With DFT (r2SCAN), we obtain for interstitial H in amorphous Sn-Zn oxide (Sn:Zn = 1:2) (charge -1, with H bonded to Zn at 1.65 Å, Zn at 1.71 Å, and 2.52 Å from the nearest O) (remark: a learned potential made the glass; this method's wavenumbers just missed their lab check) a largest harmonic wavenumber of the hydrogen vibrations of 1664 1/cm and a Bader charge of H of -0.43 e.
With DFT-PBEsol, we obtain for rock salt Zn0.67Mg0.33O with Ce on 2.08% of the cation sites and compensating vacancies on 2.08% of the cation sites (stress-free, one quasi-random Zn30Mg16CeO48 cell) (remark: the same calculation in r2SCAN+rVV10 missed its lab check) an energy above the wurtzite phase of 47.1 meV per formula unit.
Calculations on HfO2:(La,H) in the polar Pca2₁ phase, 3.12% cation-site La and 1.56% anion-site H (zero external stress, one Hf31LaO63H SQS supercell, one domain, index 1 for the long axis and 3 for the polar axis, pointing along P relative to fluorite) with DFT (LDA) (remark: not checked against measurements) yield an elastic tensor component C44 of 95 GPa, an elastic tensor component C55 of 97 GPa and an elastic tensor component C66 of 136 GPa.
With DFT (r2SCAN), we obtain for a Ga atom (neighbours O at 1.88, 1.92, 1.96 and 1.97 Å; H at 1.68 Å; nearest metal Zn at 2.78 Å; 1.68 Å from the defect) at an O vacancy with one H 2.3 Å away (charge 0; as H on metal; the missing O was bonded to 3 Ga; the metals nearest to the vacant site are Ga at 1.8 Å, Ga at 2.0 Å, Ga at 2.2 Å, Ga at 3.1 Å and Zn at 3.4 Å) in amorphous Ga-Zn-O with Ga:Zn = 5:1 (remark: not checked against measurements; a learned potential made the glass; this method's Ga and In couplings were 30 to 70% too small in two measured radicals; the isotropic part lacks core polarization; this form is never the stable one in HSE06) a ⁶⁹Ga isotropic hyperfine coupling constant of -38.8 MHz, a principal hyperfine parameter A_ii(⁶⁹Ga), smallest by absolute value of -28.8 MHz, an intermediate-magnitude ⁶⁹Ga A-tensor principal component of -42.8 MHz and a largest-magnitude principal value of the ⁶⁹Ga hyperfine tensor of -44.8 MHz.
Calculations on the dissociation of adsorbed CH3CH2OH into adsorbed CH3CHOH and H on CH2CHCHCH2-precovered Ru(0001) (2.0 CH2CHCHCH2 per nm²) (periodic surface cell of 1.02 square nanometres) with harmonic transition-state theory on rev-vdW-DF2 (remark: this method missed its lab check on clean surfaces' barriers; any barrier to entering the layer is left out) yield a log₁₀ of the reaction probability per gas-surface collision at 300 °C, without blocking by the layer of -4.2.
With DFT (r2SCAN), we obtain for a Zn atom (bonded to 4 O; 3.98 Å from the defect) (the higher in shift of 2 such) at an O vacancy holding one H (charge -1; as H on metal; the missing O was bonded to 1 Ga and 2 Zn; nearest metals Zn at 1.2 Å, Zn at 1.8 Å, Ga at 1.9 Å, Zn at 3.3 Å and Ga at 3.8 Å) in reduced-density amorphous InGaZnO4 (ρ = 5.53 g cm⁻³) (remark: not checked against measurements; a learned potential made the glass; it may ionize in a larger cell; metals trap two of the electrons, and in HSE06 such forms are almost never as stable as charge +1; without the cell's charged background, about 0.2 eV higher per unit of positive charge; with the core hole its sign may differ) a Zn 1s XPS binding energy shift (initial-state approximation) referenced to the mean of all Zn sites in the defect-free film of -0.15 eV and an initial-state chemical shift of the Zn 1s XPS binding energy from the same atom's defect-free value of -0.01 eV.
With a mean-field microkinetic model on rev-vdW-DF2 (worse than guessing on published processes), we obtain for thermal ALD MoSi2 from MoI4 + SiHCl3 + H2 (in that order) on Mo/Si-terminated tetragonal MoSi2(110) (doses: 10 Pa for 2 s then 100 Pa for 10 s then 100 Pa for 10 s, with 5 s purges) (remark: this model missed its lab check; growth from the precursor alone may be false; some by-products' volatility is assumed; self-limited growth) a net per-cycle Mo growth at 200 °C of 0.61 atoms/nm², a net per-cycle Si growth at 200 °C of 1.2 atoms/nm², a net per-cycle Mo growth at 300 °C of 2.5 atoms/nm² and a net per-cycle Si growth at 300 °C of 5.1 atoms/nm².
With DFT (r2SCAN), we obtain for an O atom (bonded to 2 Ga and 1 Zn; 1.61 Å from the defect) at interstitial H (charge +1; as a hydroxyl; nearest metals Ga at 2.3 Å, Zn at 2.4 Å, Zn at 2.5 Å, Ga at 2.7 Å and Ga at 2.8 Å) in amorphous Ga-Zn-O with Ga:Zn = 1:1 (remark: such values missed their lab check; a learned potential made the glass) a ¹⁷O QCC (C_Q) of 2.91 MHz and an EFG asymmetry parameter η of 0.49.
Calculations on In on C's site in Si2CN4 in Aea2 with hybrid DFT (HSE06) yield a nearest-neighbour distance d_NN of In (neighbour: N), charge -1 of 1.87 Å, an In displacement from the ideal lattice site, charge state -1 of 0.95 Å, a nearest-neighbour distance d_NN of In (neighbour: N), charge -2 of 1.99 Å, an In displacement from the ideal lattice site, charge state -2 of 1.20 Å, a nearest-neighbour distance d_NN of In (neighbour: N), charge -3 of 1.98 Å and an In displacement from the ideal lattice site, charge state -3 of 1.21 Å.
Calculations on the gas-phase ligand exchange Ni(dmap)2 + SiH(CH3)3 → NiH(dmap) + Si(CH3)3(OCH(CH2N(CH3)2)(CH3)) (dmap: 1-dimethylamino-2-propoxide) with transition-state theory with Eckart tunneling on PBE0-D3(BJ)//ωB97X-D3(BJ) (remark: not checked against measurements; needs a change of spin, so may be far slower; another path, which needs no crossing of spins, may set the rate) yield a log10(k_∞/cm³ molecule⁻¹ s⁻¹) at 100 °C on the triplet surface of -20.3, a log10(k_∞/cm³ molecule⁻¹ s⁻¹) at 200 °C on the triplet surface of -19.1, a log10(k_∞/cm³ molecule⁻¹ s⁻¹) at 300 °C on the triplet surface of -18.4 and a log10(k_∞/cm³ molecule⁻¹ s⁻¹) at 400 °C on the triplet surface of -17.8.
With DFT (r2SCAN), we obtain for Zr on Al's site in PtAl2 in Fm-3m a Bader charge on Zr of 1.70 e, a magnetic moment on the Zr atom of 0 μB, a defect relaxation volume of 9.7 Å3, a nearest Zr–Pt separation of 2.63 Å and a nearest Zr–Al separation of 3.04 Å.
Calculations on the F-Sc pair (FC–ScSi) in 4H-silicon carbide in P6_3mc, no. 186 (4H polytype, charge +2, C1 symmetry, atom: the defect's F, with 2 Si and 1 Sc as neighbours) with PBEsol at r²SCAN's lattice yield a largest wavenumber from the one-atom partial Hessian (rest of the lattice frozen) of 398 1/cm.
With HSE06-D3(BJ)//r²SCAN+rVV10, we obtain for the etch step (*O)SiF3 + H2O(g) → *OH + SiF3(OH)(g) (H2O breaking the last Si-O back bond; once the site has reacted with 2 HF; the site also has a dative bond to *NH2) on amorphous Si2N2O terminated with 1.7 NH2, 3.4 OH and 3.4 NH groups per nm² (Si with initial-state bonds to F at 1.64, 1.64 and 1.67 Å, to N at 1.74 Å and to O at 1.77 Å, 1.77 Å bond cleaving, in a 1.18 nm² cell) (remark: not checked against measurements; one patch of a glass that a learned potential made; one site of one small amorphous model; the reference surface relaxed to a lower form; the surface is metastable, as it has a lower form) an adsorption energy E_ads before reaction (negative = exothermic) of -0.53 eV and a ΔE_r for the most favorable site identified (isolated reactants → isolated products) of 0.04 eV.
Calculations on the N-Y pair (NO–YZr) in monoclinic zirconia (charge -1, spin 1/2, on the O site with 4 Zr at a mean 2.21 Å, about C1 symmetry, nucleus: O with 3 Zr at 2.13 to 2.24 Å and 1 Y at 2.29 Å, 2.81 Å from the atom with the most spin) with PBEsol on HSE06 geometries (remark: this charge is never the stable one) yield a ¹⁷O isotropic hyperfine coupling constant of -3.54 MHz, an anisotropic part b of the ¹⁷O hyperfine interaction (A∥ = a_iso + 2b) of -4.90 MHz, an electric quadrupole interaction constant eQV_zz/h of O-17 of 1.08 MHz and a Voronoi atomic spin population ρ of 0.029 electrons.
With transition-state theory on HSE06-D3(BJ)//r²SCAN+rVV10, we obtain for the reaction O-H* + O-ZnEt* → (O)2Zn* + C2H6 (later ligand exchange; following O-H* + ZnEt2 → O-ZnEt* + C2H6; the grafted Zn is bonded to two O and one OH of the surface) on hydroxylated monoclinic HfO2(001), with 7.6 bridging OH per nm² (computational cell spanning 1.06 nm^2) (remark: r2SCAN+rVV10 missed its lab check on barriers) a log₁₀ k at 100 °C (barrier crossing, k in s⁻¹) of -9.9, a log₁₀ k at 200 °C (barrier crossing, k in s⁻¹) of -5.1, a log₁₀ k at 300 °C (barrier crossing, k in s⁻¹) of -2.0 and a log₁₀ k at 400 °C (barrier crossing, k in s⁻¹) of 0.2.
With DFT (r2SCAN), we obtain for the Ge-Zr pair (GeLa–ZrLa) in hexagonal lanthanum oxide in P-3m1, no. 164 (charge -2, atom: Ge with 3 O at 1.99 to 2.58 Å and 1 La at 3.19 Å, part of the defect) a ground-state Bader charge of Ge of 0.25 e.
Calculations on the ligand transfer Cl* + Sn(acac)2 → acac* + SnCl(acac), which hands acac to a top Ni atom (originally bonded to 5 Cl) on NiCl2(10-14) (1.44 nm² cell) with r²SCAN+rVV10 (remark: not checked against measurements; crowded by its periodic images) yield an E_ads before reaction (negative = bound) of -1.56 eV.
Calculations on the reaction C2H5* + H* → C2H6(g) (recombinative desorption) at two top atoms that face each other across a trough (Al-C2H5 and As-H) on otherwise adsorbate-free AlAs(110) surface (1.36 nm² simulation cell) with transition-state theory on HSE06-D3(BJ)//r²SCAN+rVV10 (remark: r2SCAN+rVV10 missed its lab check on barriers) yield a log10 k (k in s⁻¹) at 400 °C of 5.5, a log10 k (k in s⁻¹) at 550 °C of 6.8 and a log10 k (k in s⁻¹) at 700 °C of 7.7.
With HSE06-D3(BJ) on r²SCAN+rVV10 geometries, we obtain for one Br atom on free-standing monolayer h-BN, four-atom hole around one B (that B and its three neighbours removed) (at its landing site) a total m_spin of 1 μB and a calculated electronic bandgap at the Gamma point (periodic sheet, 68 atoms) of 2.53 eV.
With binary-encounter-Bethe (BEB) theory on Hartree-Fock orbitals with an ωB97M-V threshold, we obtain for gaseous SeF3 (name: selenium trifluoride) (remark: this method missed its lab check) a maximum total electron-impact ionization cross section of 5.84 Å².
With ωB97M-V//ωB97X-D3(BJ), we obtain for the gas-phase reaction Pt(CH2CHCH2)2 + HI → Pt(CH2CHCH2)I + CH3CHCH2 (remark: this method missed its lab check on activation energies) an enthalpy of the singlet transition state for step 1 of 2 relative to the separated reactants at 298 K of 31.0 kJ/mol.
Calculations on the pre-reactive complex for gas-phase ligand exchange between RuF5 and TiCl4 to form RuClF4 and TiCl3F (spin-3/2 state) with r²SCAN-D4//ωB97X-D3(BJ) (remark: not checked against measurements) yield an enthalpy relative to the separated reactants at 298 K of -9.3 kJ/mol.
With DFT-PBEsol, we obtain for O at the Σ19 (116) symmetric tilt grain boundary about [1-10] in bcc W (solute concentration at the boundary of 1 atom/0.62 nm²) (remark: only its sign in r2SCAN was checked against measurements) a Rice-Wang change in cleavage work per impurity atom (negative when embrittling), impurity at its minimum-energy site on either cleaved surface of -1.69 eV.
Calculations on Os interstitial migration in zirconium disilicide in Cmcm, no. 63 (unit cell chosen so that c < a < b) with RPBE on r²SCAN geometries (remark: not checked against measurements) yield a migration barrier E_m (∥ [100]) of 3.59 eV, an upper bound on the migration barrier within the (010) plane of 3.61 eV, an E_m (3D), upper bound of 5.88 eV and a highest saddle-point energy along the Os diffusion path relative to bulk Os of 3.38 eV.